Computed values

F in place of O at the 180° domain wall on (100) in tetragonal PbTiO3, with a and b clamped to SrTiO3, charge +1, defect at (0, 0.5, 0.5) of the non-polar parent's cell, one defect per 65 Å² of wall
functional: r2SCAN on r2SCAN+rVV10 geometries
remark: not checked against measurements; uncorrected for its images' field, which can attract the wall
binding energy to the wall (positive if they attract): 0.088 eV
size of its energy difference between the two domains: 0.000 eV

N impurity replacing O at the 180° DW on (110) in the polar o-phase (Pca2_1) of Hf0.5Zr0.5O2, with the tetragonal pattern reversed and the polar layers in register, cations ordered in planes that alternate along c, charge -1, defect at (0.25, 0.75, 0.25) of the non-polar parent's cell, 3-fold O site, one defect per 74 Å² of wall
functional: r2SCAN on r2SCAN+rVV10 geometries
remark: not checked against measurements; uncorrected for its images' field, which can attract the wall
binding energy to the wall (positive if they attract): -0.007 eV
size of its energy difference between the two domains: 0.000 eV

proton bonded to O at the 180° domain wall on (100) in polar orthorhombic (Pca2₁) HfO2, no sign change of the tetragonal X2⁻ mode, polar layers in register, net charge +1, defect at fractional position (0.25, 0.75, 0.25) of the nonpolar parent, O site with CN = 3, wall area 51 Å² per defect
functional: HSE06 on r2SCAN+rVV10 geometries
remark: not checked against measurements; the fixed cell favours places midway through a step; uncorrected for its images' field, which can attract the wall
binding energy to the wall (positive if they attract): 0.005 eV

Al-site vacancy defect within a 180° ferroelectric domain wall lying in the (21-30) plane of wurtzite AlN, IDB* inversion domain boundary, kinks every 2½ unit cells, wall step by motion of these kinks, defect charge -3, 1 defect per 82 Å² of wall
functional: PBEsol on r2SCAN+rVV10 geometries
remark: not checked against measurements; uncorrected for its images' field, which can attract the wall
binding energy to the wall (positive if they attract): 0.602 eV
size of its energy difference between the two domains: 0.000 eV

B dopant on the Ga sublattice at the (10-10)-plane 180° domain wall in wurtzite GaN, zigzag inversion domain boundary (IDB*), charge state q = 0, one defect per 99 Å² of wall
functional: HSE06 on r2SCAN+rVV10 geometries
remark: not checked against measurements
binding energy to the wall (positive if they attract): 0.190 eV
size of its energy difference between the two domains: 0.000 eV

Sc in place of Al paired with Sc in place of Al at the 180° domain wall on (11-20) in wurtzite AlN, the armchair inversion boundary, charge 0, defect at (0.333, 0.667, 0) and (-0.333, 0.333, -0.5) of the non-polar parent's cell, one defect per 107 Å² of wall
functional: LDA on r2SCAN+rVV10 geometries
remark: not checked against measurements
binding energy to the wall (positive if they attract): 0.133 eV
size of its energy difference between the two domains: 0.000 eV

Mg impurity replacing Hf at the 180° DW on (010) in the polar o-phase (Pca2_1) of HfO2, locally Pbca wall with tetragonal-mode reversal but no polar-layer shift, one q = -2 defect per 53 Å² of wall, located at (0, 0, 0) in the non-polar parent cell
functional: r2SCAN on r2SCAN+rVV10 geometries
remark: not checked against measurements; uncorrected for its images' field, which can attract the wall
binding energy to the wall (positive if they attract): 0.041 eV
size of its energy difference between the two domains: 0.001 eV

Ti in place of Hf at the 180° domain wall on (100) in polar orthorhombic (Pca21) Hf0.5Zr0.5O2, with the tetragonal pattern reversed and the polar layers in register, cations ordered in planes that alternate along c, charge 0, defect at (0, 0, 0) of the non-polar parent's cell, one defect per 51 Å² of wall
functional: r2SCAN+rVV10
remark: not checked against measurements; the wall slides freely from some places; the wall is held partway through a step, so it depends on the defects' spacing
binding energy to the wall (positive if they attract): 0.118 eV

Yb substituting for Li at a (11-20)-oriented 180° domain wall in R3c LiNbO3, for the Y wall, with a charge-+2 defect at (0.25, 0.25, 0.25) in rhombohedral coordinates of the non-polar parent and a wall defect density of 1 per 82 Å²
functional: PBEsol on r2SCAN+rVV10 geometries
remark: not checked against measurements; uncorrected for its images' field, which can attract the wall
binding energy to the wall (positive if they attract): 0.015 eV
size of its energy difference between the two domains: 0.001 eV

Y impurity replacing Hf at the 180° DW on (100) in the polar o-phase (Pca2_1) of Hf0.5Zr0.5O2, with the tetragonal pattern reversed and the polar layers in register, cations ordered in planes that alternate along c, charge -1, defect at (0, 0, 0) of the non-polar parent's cell, one defect per 51 Å² of wall
functional: r2SCAN on r2SCAN+rVV10 geometries
remark: not checked against measurements; uncorrected for its images' field, which can attract the wall
binding energy to the wall (positive if they attract): 0.111 eV
size of its energy difference between the two domains: 0.004 eV

substitutional Si atom occupying the Hf site at the (011) wall between head-to-tail 90° domains in polar orthorhombic HfO2 (Pca21), b↔c twin, operation (a,c,b), charge state 0, defect at (0, 0, 0) in the nonpolar parent cell, one defect per 74 Å² of domain wall
functional: PBEsol on r2SCAN+rVV10 geometries
remark: not checked against measurements; the wall slides freely from some places
binding energy to the wall (positive if they attract): 0.483 eV

Zr substituting for Nb at a (11-20)-oriented 180° domain wall in R3c LiNbO3, for the Y wall, with a charge--1 defect at (0, 0, 0) in rhombohedral coordinates of the non-polar parent and a wall defect density of 1 per 82 Å²
functional: LDA on r2SCAN+rVV10 geometries
remark: not checked against measurements; uncorrected for its images' field, which can attract the wall
binding energy to the wall (positive if they attract): 0.046 eV
size of its energy difference between the two domains: 0.003 eV

Sr impurity replacing Hf at the 180° DW on (100) in the polar o-phase (Pca2_1) of HfO2, with the tetragonal pattern reversed and the polar layers in register, charge -2, defect at (0, 0, 0) of the non-polar parent's cell, one defect per 51 Å² of wall
functional: r2SCAN on r2SCAN+rVV10 geometries
remark: not checked against measurements; uncorrected for its images' field, which can attract the wall
binding energy to the wall (positive if they attract): 0.332 eV
size of its energy difference between the two domains: 0.004 eV

Al_Hf–V_O pair at the 180° domain wall lying in the (010) plane of the polar o-phase (Pca2₁) of HfO2, Pbca-like wall with tetragonal mode reversed and polar layers in registry, q = +1, defect pair at (0, 0, 0) and (0.25, -0.25, 0.25) in the nonpolar parent cell, 3-fold coordinated O site, one pair per 53 Å² of wall
functional: r2SCAN on r2SCAN+rVV10 geometries
remark: not checked against measurements; uncorrected for its images' field, which can attract the wall
binding energy to the wall (positive if they attract): -0.003 eV
size of its energy difference between the two domains: 0.342 eV

Pb impurity replacing Hf at the 180° DW on (010) in the polar o-phase (Pca2_1) of Hf0.5Zr0.5O2, tetragonal distortion in antiphase across a Pbca-like boundary, polar layers not offset, cation planes alternating along the c axis, net charge 0, defect at nonpolar parent coordinates (0, 0, 0), 53 Å² of boundary per defect
functional: r2SCAN+rVV10
remark: not checked against measurements
binding energy to the wall (positive if they attract): 0.015 eV
size of its energy difference between the two domains: 0.000 eV

vacancy of O at the head-to-tail 90° domain wall on (101) in tetragonal PbTiO3, defect of charge +2 located at (0.5, 0, 0.5) in the paraelectric parent cell, one per 89 Å² of wall area
functional: PBEsol on r2SCAN+rVV10 geometries
remark: not checked against measurements; the periodic cell distorts the wall's potential step; uncorrected for its images' field, which can attract the wall
binding energy to the wall (positive if they attract): 0.226 eV
size of its energy difference between the two domains: 0.003 eV

N impurity replacing O at the 180° DW on (100) in the polar o-phase (Pca2_1) of ZrO2, with the tetragonal pattern reversed and the polar layers in register, charge -1, defect at (0.25, 0.25, 0.25) of the non-polar parent's cell, 4-fold O site, one defect per 51 Å² of wall
functional: r2SCAN+rVV10
remark: not checked against measurements; uncorrected for its images' field, which can attract the wall
binding energy to the wall (positive if they attract): -0.009 eV
size of its energy difference between the two domains: 0.003 eV

Sr impurity replacing Hf at the 180° DW on (100) in the polar o-phase (Pca2_1) of Hf0.5Zr0.5O2, with the tetragonal pattern reversed and the polar layers in register, cations ordered in planes that alternate along c, charge -2, defect at (0, 0, 0) of the non-polar parent's cell, one defect per 51 Å² of wall
functional: LDA on r2SCAN+rVV10 geometries
remark: not checked against measurements; uncorrected for its images' field, which can attract the wall
binding energy to the wall (positive if they attract): 0.277 eV
size of its energy difference between the two domains: 0.003 eV

Lu in place of Al at the 180° domain wall on (21-30) in wurtzite AlN, an IDB* with a kink every 2½ cells, whose step moves those kinks, charge 0, one defect per 82 Å² of wall
functional: PBEsol on r2SCAN+rVV10 geometries
remark: not checked against measurements
binding energy to the wall (positive if they attract): 0.045 eV
size of its energy difference between the two domains: 0.000 eV

Sc impurity replacing Zr at the 180° DW on (010) in the polar o-phase (Pca2_1) of ZrO2, no sign change of the tetragonal X2⁻ mode, polar layers in register, net charge -1, defect at fractional position (0, 0, 0) of the nonpolar parent, wall area 54 Å² per defect
functional: LDA on r2SCAN+rVV10 geometries
remark: not checked against measurements; the wall slides freely from some places; uncorrected for its images' field, which can attract the wall
binding energy to the wall (positive if they attract): 0.005 eV

Ti dopant on the Al sublattice at the (10-10)-plane 180° domain wall in wurtzite AlN, zigzag inversion domain boundary (IDB*), charge state q = +1, one defect per 93 Å² of wall
functional: r2SCAN+rVV10
remark: not checked against measurements; uncorrected for its images' field, which can attract the wall
binding energy to the wall (positive if they attract): 0.061 eV
size of its energy difference between the two domains: 0.000 eV

Sc in place of Ti at the 180° domain wall on (100) in tetragonal PbTiO3, with a and b clamped to SrTiO3, charge -1, defect at (0.5, 0.5, 0.5) of the non-polar parent's cell, one defect per 65 Å² of wall
functional: r2SCAN+rVV10
remark: not checked against measurements; uncorrected for its images' field, which can attract the wall
binding energy to the wall (positive if they attract): 0.106 eV
size of its energy difference between the two domains: 0.000 eV

Si in place of Al at the 180° domain wall on (10-10) in wurtzite AlN, the zigzag inversion boundary IDB*, charge +1, one defect per 185 Å² of wall
functional: PBEsol on r2SCAN+rVV10 geometries
remark: not checked against measurements; uncorrected for its images' field, which can attract the wall
binding energy to the wall (positive if they attract): 0.093 eV
size of its energy difference between the two domains: 0.000 eV

Y_Hf–V_O pair at the 180° domain wall lying in the (110) plane of the polar o-phase (Pca2₁) of HfO2, with the tetragonal pattern reversed and the polar layers in register, charge +1, defect at (0, 0, 0) and (0.25, -0.25, 0.25) of the non-polar parent's cell, 3-fold O site, one defect per 73 Å² of wall
functional: r2SCAN on r2SCAN+rVV10 geometries
remark: not checked against measurements; uncorrected for its images' field, which can attract the wall
binding energy to the wall (positive if they attract): 1.110 eV
size of its energy difference between the two domains: 0.001 eV